Calculated properties

| crystal | space group | case | functional | remark | result | lab value |
|---|---|---|---|---|---|---|
| MgSc2In | C2/m | - | DFT (PBEsol) | - | density of states within about 0.4 eV of the Fermi level 0.871 states/eV per atom | - |
| KIBr2 | P6_3/mmc | - | r2SCAN meta-GGA | - | hole mass (harmonic mean over directions) 2.000 m_e | - |
| ordered Mg0.5Cd0.25Zn0.25O | Cm | - | MACE-MPA-0+D3(BJ) (machine-learned potential) | - | shear modulus (Hill average) 30.41 GPa; Young's modulus (Hill average) 83.55 GPa; Poisson's ratio (Hill average) 0.374; longitudinal speed of sound in a polycrystal 5.696 km/s; transverse speed of sound in a polycrystal 2.559 km/s; elastic Debye temperature 365.6 K | - |
| Ir2PtNi | I-4m2 | -0.75% biaxial strain in the (001) plane | DFT (PBEsol) | - | volume 13.3 Å³/atom | - |
| D03 Cu3Al | - | -0.75% uniaxial strain along [111] | BLYP | - | volume 13.0 Å³/atom | - |
| VS2 | P63mc | - | TM | - | density of states within about 0.2 eV of the Fermi level 0.406 states/eV per atom; spin polarisation near the Fermi level 5.92 %; largest spin moment on one atom 0.859 μB | - |
| Cd3Mg3S2Se4 | P-3m1 | - | DFT (PBEsol) | - | bulk modulus 72 GPa | - |
| AlB2N3 | Cm | -1% uniaxial strain along [100] | r2SCAN+rVV10 | - | lattice constant a 5.671 Å; lattice constant b 2.631 Å; lattice constant c 7.008 Å; density 2.948 g/cm³; mean distance to the nearest neighbour 1.535 Å; shortest distance from Al to its first shell of neighbours 1.824 Å | - |
| ordered ZnCuAs0.75P0.25 | I4mm | - | DFT (PBEsol) | - | formation energy -0.04 eV/atom | - |
| B20 PtAl | P2_13 | - | optPBE-vdW | without LO-TO splitting | highest zone-center phonon 318 cm-1 | - |
| W2Ta | Cmmm | - | BLYP | doubtful: it includes the strain energy of another functional's geometry | formation energy -0.07 eV/atom | - |
| Ca2Co3Au | R-3m | -1% biaxial strain in the (10-10) plane | CHGNet 0.3.0 (machine-learned potential) | - | lowest optical phonon at the zone centre (negative if imaginary) -76.87 cm⁻¹ | - |
| LaYV2O8 | I-4m2 | at 6 GPa | r2SCAN meta-GGA | - | volume 13.6 Å³/atom | - |
| ordered Sn0.125Ge0.125Si0.75 | R3 | - | optB88-vdW | doubtful: it includes the strain energy of another functional's geometry | formation energy 0.21 eV/atom | - |
| Ca2Au3Si | R-3m | - | DFT (PBEsol) | without LO-TO splitting | highest zone-center phonon 251 cm-1 | - |
| Ti3MoIr2 | Cmmm | +0.5% biaxial strain in the (001) plane | OFR2 | - | volume 14.9 Å³/atom | - |
| LiCa4B3N6 | Im-3m | - | HLE16 | - | calculated band gap 3.63 eV | - |
| AlZn3 | R-3m | - | DFT (PBEsol) | doubtful: the cells may differ in a second way, such as a distortion that only some of them made, so their differences needn't come from the stated change | lowest optical phonon at the zone centre (negative if imaginary) 107.2 cm⁻¹ | - |
| Pd2Au3In3 | P-62m | - | PET-OMat-S (machine-learned potential) | - | volume 19.1 Å³/atom | - |
| Pt5SnSi | P4/mmm | - | DFT-LDA | - | density of states within about 0.2 eV of the Fermi level 0.150 states/eV per atom | - |
| CuO | P42/mmc | -2.4% uniaxial strain along [100] | DFT-LDA | - | lowest optical phonon at the zone centre (negative if imaginary) 177.1 cm⁻¹ | - |
| BeZn3S4 | P-43m | +0.8% uniaxial strain along [001] | DFT (PBEsol) | - | energy relative to the unstrained cell 0.224 meV/atom; uniaxial stress, positive in tension 0.577 GPa | - |
| Co2AlSi2 | P-3m1 | +1.5% biaxial strain in the (10-10) plane, other dimensions held | DFT-LDA | - | density of states within about 0.2 eV of the Fermi level 0.298 states/eV per atom | - |
| hexagonal GeSe | - | - | r2SCAN+rVV10 | - | formation energy -0.24 eV/atom | GeSe (Pnma): formation enthalpy -50.3 kJ/mol (298.15 K, fluorine combustion calorimetry) |
| ScHfMo4 | F-43m | - | optB88-vdW | without LO-TO splitting | highest zone-center phonon 330 cm-1 | - |
| Cs2NaAlH6 | Fm-3m | - | r2SCANh | - | calculated band gap 3.35 eV | - |
| IrCu8 | I4/mmm | - | HSE06 hybrid DFT | - | volume 12.2 Å³/atom | - |
| Hf3NbAl2 | P-3m1 | - | PBEsol+SOC | - | density of states within about 0.2 eV of the Fermi level 0.877 states/eV per atom | - |
| Ta5Zn | P-62m | - | r2SCAN meta-GGA | - | formation energy 0.23 eV/atom | - |
| ordered In0.25Ga0.25Al0.5As0.5Sb0.5 | P2 | - | DFT (PBEsol) | - | bulk modulus 57 GPa | - |
| Sc6As3TeSe2 | C2/m | - | PET-MAD-S 1.6 (machine-learned potential) | - | transverse speed of sound in a polycrystal 3.138 km/s; elastic Debye temperature 373.4 K | - |
| TiRh2Al | Fm-3m | - | r2SCAN meta-GGA | - | density 8.308 g/cm³; mean distance to the nearest neighbour 2.631 Å; lattice constant a 6.077 Å; mean distance from the Rh site to its 8 nearest neighbours 2.631 Å | - |